First-principles data

Q: What does r2SCAN+rVV10 give for Tl₃BS₃ in P2₁/m?
A: The formation energy is -0.5 eV atom⁻¹.

Q: What does r2SCAN meta-GGA give for CaMg₂Ag₄ in I4/mmm?
A: The formation energy is -0.2 eV atom⁻¹.

Q: What does r2SCAN meta-GGA give for Sr₂La₄Ti₅O₁₈ in R3̄?
A: The formation energy is -3.6 eV atom⁻¹.

Q: What does r2SCAN meta-GGA give for NiPtIn₂Sn₂ in P4̄m2?
A: The formation energy is -0.4 eV atom⁻¹.

Task: estimate the r2SCAN meta-GGA result for CoNi2Ga2Ge in Cmmm.
Answer: formation energy -0.3 eV atom⁻¹

Task: estimate the r2SCAN meta-GGA result for K2Zn(N3)4 in I-42m.
Answer: formation energy 0.1 eV atom⁻¹

Task: estimate the r2SCAN+rVV10 result for YAcCF₂ in P3m1.
Answer: formation energy -2.5 eV atom⁻¹

Q: What does HSE06 hybrid DFT give for aluminium nitride in P6₃/mmc?
A: The formation energy is -1.2 eV atom⁻¹.
As measured, AlN (wurtzite, P63mc) has a formation enthalpy of -318.4 kJ/mol, or -1.65 eV/atom (300 K).